Simulation summary

We ran ωB97M-V/SMD//B3LYP-D4 with no outer waters on aqueous [WO2(C6H4O2)2]²⁻ (distorted octahedral, singlet, ligand bound by 4 phenolic O; ligand, in any protonation state: catecholate) and found that its lowest Wiberg bond order from W to the ligand's phenolic O is 0.40, its highest Wiberg bond order from W to the ligand's phenolic O is 0.63 and its Wiberg index of the tungsten–oxo bond is 1.54.